First-principles data

According to optB88-vdW, cubic perovskite BaTiO3 ((001)-plane biaxial strain: +1.5%) has a hole effective mass (harmonic mean over directions) of 1.161 mₑ, an elastic strain energy of 5.808 meV/atom and a mean in-plane stress (negative in compression) of 4.503 GPa.